Calculated properties

Compound; Case; Theory; Remark; ΔE_rxn for the ligand-uptake step [eV]
F-terminated α-Al2O3(0001) (15.3 F/nm²); reaction Al* + F* + Hdmae(g) → Al(dmae)* + HF(g) (dmae = 2-dimethylaminoethoxide) at a top Al atom (originally bonded to 3 O and 3 F), surface unit cell of 1.37 nm²; rev-vdW-DF2//r2SCAN+rVV10; not checked against measurements; 0.09
bare rutile TiO2(110); reaction Ti(hfac)2* + Hhfac(g) → Ti(hfac)3* + H* (on O) at a top Ti atom (originally bonded to 5 O), 1.15 nm² cell; rev-vdW-DF2//r2SCAN+rVV10; "not checked against measurements; a state may be metastable; crowded by its periodic images; sensitive to the slab's thickness"; -0.44
m-ZrO2(-111) fluorinated to 18.0 F per nm²; reaction Zr(NMe2)2* + F* + HNMe2(g) → Zr(NMe2)3* + HF(g) at a top Zr atom (originally bonded to already come out onto the surface, 6.4 Å from its site, and has 6 F), on a reconstructed surface, cell area 1.33 nm²; HSE06-D3(BJ)//r2SCAN+rVV10; "not checked against measurements; includes a rearrangement of the surface; the surface has many rebuilt forms, and lower ones may exist; the surface is metastable, as it has a lower form"; 1.32
HfF4(100); reaction HfCl* + F* + SiCl4(g) → HfCl2* + SiFCl3(g) at a top Hf atom (originally bonded to 6 F), 1.52 nm² cell; r2SCAN+rVV10; "not checked against measurements; a state may be metastable"; -0.18
fluorinated β-Ga2O3(010), with 11.6 F per nm²; reaction Ga* + pyridine(g) → Ga(py)* (py = pyridine) at a top Ga atom (originally bonded to 3 F and 2 O), 1.37 nm² cell; ωB97M-V//r2SCAN+rVV10; "not checked against measurements; the surface is metastable, as it has a lower form"; -2.12
ScF3(100) at its sixfold site; reaction Sc(acac)2* + F* + Hacac(g) → Sc(acac)3* + HF(g) at a top Sc atom (originally bonded to 6 F), 1.62 nm² cell; r2SCAN+rVV10; "not checked against measurements; a state may be metastable; crowded by its periodic images"; 1.04
fluorinated bixbyite In2O3(111), with 3.4 F per nm²; reaction In* + pyridine(g) → In(py)* (py = pyridine) at a top In atom (originally bonded to 3 O and 3 F), 1.78 nm² cell; RPBE//r2SCAN+rVV10; "not checked against measurements; a state may be metastable"; 0.25
(110)-oriented MgF2 surface; reaction MgBr* + F* + SiBr4(g) → MgBr2* + SiFBr3(g) at a top Mg atom (originally bonded to 5 F), surface unit cell of 1.58 nm²; HSE06-D3(BJ)//r2SCAN+rVV10; "not checked against measurements; a state may be metastable"; -0.26
m-HfO2(-111) chlorinated to 9.2 Cl per nm²; reaction Hf* + Cl* + HBr(g) → HfBr* + HCl(g) at a top Hf atom (originally bonded to 4 O and 3 Cl), surface unit cell of 1.31 nm²; r2SCAN+rVV10; "not checked against measurements; includes the strain of a crowded layer; may include a rearrangement of the surface"; -0.03
5-coordinated surface site of GaF3 (01-12); reaction Ga* + F* + SiI4(g) → GaI* + SiFI3(g) at a top Ga atom (originally bonded to 5 F), surface unit cell of 2.01 nm²; HSE06-D3(BJ)//r2SCAN+rVV10; "not checked against measurements; a state may be metastable"; -0.86
α-AlF3(01-12) with one extra AlF3 formula unit; reaction Al* + F* + Zn(C2H5)2(g) → Al(C2H5)* + ZnF(C2H5)(g) at the added Al atom (originally bonded to 5 F), surface unit cell of 1.92 nm²; rev-vdW-DF2//r2SCAN+rVV10; not checked against measurements; 0.54
amorphous ZrF4 model; reaction ZrCl2* + F* + SiCl4(g) → ZrCl3* + SiFCl3(g) at a top Zr atom (originally bonded to 6 F), surface unit cell of 1.39 nm²; r2SCAN+rVV10; "not checked against measurements; a state may be metastable; one site of one small amorphous model"; 0.19